First-principles data

Task: estimate the r²SCAN+U shifted to the HSE06 gap result for Na2U2O5F2 [I4/mmm].
Answer: long-wavelength limit of the optical refractive index n∞ 1.81, ε∞ 3.28, refractive index at 589 nm 1.85, Δn (long-wavelength limit) 0.096, 589 nm birefringence 0.106 and Abbe's number 27

Task: estimate the r²SCAN shifted to the HSE06 gap result for Li2ZnGeF6 [R3].
Answer: long-wavelength limit of the optical refractive index n∞ 1.63, ε∞ 2.66, refractive index at 589 nm 1.66, Δn (long-wavelength limit) 0.009, 589 nm birefringence 0.008 and Abbe's number 36

Task: estimate the r²SCAN shifted to the HSE06 gap result for beta-ruthenium tetraphosphide [P-1].
Answer: long-wavelength limit of the optical refractive index n∞ 3.68, ε∞ 13.6, refractive index at 589 nm 4.26, Δn (long-wavelength limit) 0.095, 589 nm birefringence 0.167 and direct absorption edge (α = 1 μm⁻¹) 2.27 eV

Task: estimate the r²SCAN shifted to the HSE06 gap result for SrSn2F6 [C2/c].
Answer: long-wavelength limit of the optical refractive index n∞ 1.74, ε∞ 3.03, refractive index at 589 nm 1.79, Δn (long-wavelength limit) 0.052, 589 nm birefringence 0.062 and Abbe's number 23

Q: What does r²SCAN+rVV10 shifted to the HSE06 gap give for VS2Cl2 [C2/m]?
A: The long-wavelength limit of the optical refractive index n∞ is 2.38, the ε∞ is 5.69, the refractive index at 589 nm is 2.53, the Δn (long-wavelength limit) is 0.130, the 589 nm birefringence is 0.167 and the direct absorption edge (α = 1 μm⁻¹) is 2.77 eV.

Task: estimate the r²SCAN+rVV10 shifted to the HSE06 gap result for SrCa2I6 [C2/m].
Answer: long-wavelength limit of the optical refractive index n∞ 1.91, ε∞ 3.63, refractive index at 589 nm 1.96, Δn (long-wavelength limit) 0.018, 589 nm birefringence 0.020 and Abbe's number 25

Q: What does r²SCAN+U shifted to the HSE06 gap give for Ba4CoNbO8 [Cmmm]?
A: The long-wavelength limit of the optical refractive index n∞ is 2.08, the ε∞ is 4.32, the refractive index at 589 nm is 2.15, the Δn (long-wavelength limit) is 0.113, the 589 nm birefringence is 0.151 and the Abbe's number is 19.

Q: What does r²SCAN+rVV10 shifted to the HSE06 gap give for Cs5GeP3 [Pnma]?
A: The long-wavelength limit of the optical refractive index n∞ is 2.46, the ε∞ is 6.07, the refractive index at 589 nm is 2.91, the Δn (long-wavelength limit) is 0.400, the 589 nm birefringence is 0.828 and the direct absorption edge (α = 1 μm⁻¹) is 1.77 eV.